Calculated properties

Task: estimate the DFT (LDA) result for Pt2Si [I4/mmm].
Answer: DOS near E_F (about ±0.4 eV) 0.261 states/eV per atom

Q: What does DFT-PBEsol give for a substitutional Be dopant (Be_{Cr}) in bcc elemental chromium (on 1 of 32 sublattice sites)?
A: The DOS near E_F (about ±0.4 eV) is 0.710 states/eV per atom.

Task: estimate the SG4 result for a neutral Sn monovacancy (V_{Sn}) (site 2 of 2) in ordered Sn0.25Si0.75 [P3m1] (32 atoms per supercell) (remark: doubtful: a label or description may not fit the structure that was computed).
Answer: DOS near E_F (about ±0.4 eV) 0.154 states/eV per atom

Q: What does r2SCAN+rVV10 give for Ti2FeRh2CuAl2 [P-4m2]?
A: The DOS near E_F (about ±0.4 eV) is 0.461 states/eV per atom.

Q: What does SG4 give for permingeatite (Cu3SbSe4)?
A: The DOS near E_F (about ±0.4 eV) is 0.369 states/eV per atom.

Task: estimate the r2SCAN+SOC result for La substituting for Ca (La_{Ca}) in calcium magnesium copper silicide (Ca2MgCu4Si3) [C222] (on 1 of 6 sublattice sites).
Answer: DOS near E_F (about ±0.4 eV) 0.397 states/eV per atom

Q: What does HSE12 give for W substituting for vanadium (W_{V}) (site 2 of 2) in V4InC2Sb [P-6m2] (on 1 of 16 sublattice sites)?
A: The DOS near E_F (about ±0.4 eV) is 0.411 states/eV per atom.

Q: What does DFT (r2SCAN) give for the Ru-Pt-Ag-Al compound RuPtAgAl [F-43m]?
A: The DOS near E_F (about ±0.4 eV) is 0.830 states/eV per atom.

Q: What does r2SCAN+rVV10 give for barium strontium silver oxide (BaSr2Ag3O6) [C2/m]?
A: The DOS near E_F (about ±0.4 eV) is 0.159 states/eV per atom.

Task: estimate the DFT (r2SCAN) result for cobalt copper silicide (Co2CuSi2) [P4/mbm].
Answer: DOS near E_F (about ±0.4 eV) 0.317 states/eV per atom

Q: What does DFT-PBEsol give for a neutral Nb vacancy in Li3BaNb4O12 [Im-3] (40-atom cell)?
A: The DOS near E_F (about ±0.4 eV) is 0.734 states/eV per atom.

Task: estimate the DFT (LDA) result for a neutral Rh monovacancy (V_{Rh}) (site 1 of 3) in Mg-Y-Rh compound MgY4Rh5 [P4/mmm] (40 atoms per supercell).
Answer: DOS near E_F (about ±0.4 eV) 0.486 states/eV per atom

Q: What does DFT (LDA) give for neutral Co on the Pd site (Co_{Pd}) in Ti-Co-Pd compound Ti4Co3Pd [R-3m] (32 atoms per supercell)?
A: The DOS near E_F (about ±0.4 eV) is 1.402 states/eV per atom, the spin polarization near E_F is 0.93 %, the total spin moment per cell is 2.659 μ_B and the largest on-site spin moment is 0.369 μ_B.

Q: What does DFT (r2SCAN) give for Li substituting for Ag in La2NiAgZn [P21/m] (25% Li)?
A: The DOS near E_F (about ±0.4 eV) is 0.740 states/eV per atom.

Task: estimate the rev-vdW-DF2 result for Sn substituting for Si (Sn_{Si}) in zirconium rhodium silicide (Zr2Rh3Si) [R-3m] (on 1 of 4 sublattice sites).
Answer: DOS near E_F (about ±0.4 eV) 0.719 states/eV per atom

Task: estimate the DFT-PBEsol result for O substituting for C (O_{C}) in Ge2Si5C [Amm2] (on 1 of 4 sublattice sites).
Answer: DOS near E_F (about ±0.4 eV) 0.192 states/eV per atom

Q: What does DFT (r2SCAN) give for a neutral Zr monovacancy (V_{Zr}) (11-fold site) in zirconium cobalt selenide (Zr6CoSe2) [P31m] (27 atoms per supercell)?
A: The DOS near E_F (about ±0.4 eV) is 0.731 states/eV per atom.

Q: What does SOGGA give for CoNi2Cu [P4/mmm]?
A: The DOS near E_F (about ±0.4 eV) is 1.013 states/eV per atom, the spin polarization near E_F is -56.53 % and the largest on-site spin moment is 1.691 μ_B.

Q: What does hybrid DFT (HSE06) give for a neutral Mg vacancy (next to 2 Au, 5 La, 4 Mg and 1 Pd) in Mg4La2PdAu [Amm2] (32-atom cell)?
A: The DOS near E_F (about ±0.4 eV) is 0.511 states/eV per atom.

Q: What does DFT (LDA) give for In3Ga3N5As [Cm]?
A: The DOS near E_F (about ±0.4 eV) is 0.085 states/eV per atom.

Q: What does TM give for a neutral N interstitial (N_{i}) in Mg-In-Sn compound Mg14InSn [P4/mmm] (32 atoms per supercell)?
A: The DOS near E_F (about ±0.4 eV) is 0.405 states/eV per atom.

Task: estimate the DFT (r2SCAN) result for a neutral Cu monovacancy (V_{Cu}) in calcium copper silicide (CaCu4Si3) [P4/mmm] (32 atoms per supercell).
Answer: DOS near E_F (about ±0.4 eV) 0.365 states/eV per atom

Q: What does r2SCAN+SOC give for Mg substituting for Si (Mg_{Si}) in C54 titanium disilicide (on 1 of 24 sublattice sites)?
A: The DOS near E_F (about ±0.4 eV) is 0.392 states/eV per atom.

Q: What does DFT (r2SCAN) give for AuAl [Pnma]?
A: The DOS near E_F (about ±0.4 eV) is 0.225 states/eV per atom.

Task: estimate the DFT-PBEsol result for Si substituting for Al (Si_{Al}) (next to 10 Al, 1 Mo and 1 Ta) in Ta-Mo-Co-Al compound TaMoCo3Al7 [P1] (on 1 of 21 sublattice sites).
Answer: DOS near E_F (about ±0.4 eV) 0.718 states/eV per atom

Task: estimate the vdW-DF2 result for Ta substituting for Zr (Ta_{Zr}) in ordered Zr0.5Ti0.5Se2 [P2/m] (on 1 of 4 sublattice sites).
Answer: DOS near E_F (about ±0.4 eV) 0.534 states/eV per atom

Q: What does r2SCAN+SOC give for the Ir-Rh-Ga compound Ir2RhGa4 [I4/mmm]?
A: The DOS near E_F (about ±0.4 eV) is 0.394 states/eV per atom.

Task: estimate the hybrid DFT (HSE06) result for a neutral native N interstitial (N_{i}) in Hf4BN3 [Pm-3m] (32 atoms per supercell).
Answer: DOS near E_F (about ±0.4 eV) 0.201 states/eV per atom

Q: What does DFT (r2SCAN) give for the Mg-Mo-Pd compound MgMoPd6 [P4/mmm]?
A: The DOS near E_F (about ±0.4 eV) is 0.542 states/eV per atom.

Q: What does AM05 give for CaCo2B2N [I4/mmm]?
A: The DOS near E_F (about ±0.4 eV) is 0.760 states/eV per atom, the spin polarization near E_F is -6.09 % and the largest on-site spin moment is 0.071 μ_B.

Task: estimate the hybrid DFT (HSE06) result for niobium chromium gallium carbide (NbCrGaC) [P6_3mc].
Answer: DOS near E_F (about ±0.4 eV) 0.408 states/eV per atom

Q: What does DFT (r2SCAN) give for tantalum niobium tungsten carbide (TaNb2W3C3) [P3m1]?
A: The DOS near E_F (about ±0.4 eV) is 0.347 states/eV per atom.